Calculated properties

crystal, system, theory, remark, result
2H-WSe2 (P63/mmc) with Sb on 6.25% of the Se sites (2.0×10²¹ cm⁻³), "bulk layered crystal, periodic array of neutral dopants, at the undoped r2SCAN+rVV10 lattice, no spin-orbit coupling", r²SCAN on r²SCAN+rVV10 geometries, not checked against measurements, calculated band gap of the undoped host 1.136 eV
2H-WS2 (P63/mmc) with C on 2.08% of the S sites (7.7×10²⁰ cm⁻³), "bulk layered crystal, periodic array of neutral dopants, at the undoped r2SCAN+rVV10 lattice, no spin-orbit coupling", LAK on r²SCAN+rVV10 geometries, not checked against measurements, calculated band gap of the undoped host 1.193 eV; calculated gap between the doped cell's filled and empty bands (at the sampled k-points) 0.633 eV